DFT results

crystal, space group, functional, shear modulus G [GPa], Young's modulus [GPa]
Cu2TeCl2, "P-1, no. 2", r²SCAN+rVV10, 14, 37